First-principles data

We ran PBEsol+DMFT on monoclinic VReSe₃Te (space group Pm) (ε_biax = -3% in the (001) plane) and found that its largest lasting moment of a d shell in the paramagnet is 0.095 μB, its largest instantaneous moment of a d shell is 1.782 μB and its mass enhancement of the quasiparticles is 1.090.

When tetragonal HfFeAl₅ (space group P4/mmm) (ε_biax = -1.2% in the (110) plane) is calculated with PBEsol+DMFT, the largest lasting moment of a d shell in the paramagnet is 0.203 μB, the largest instantaneous moment of a d shell is 1.628 μB and the mass enhancement of the quasiparticles is 1.178.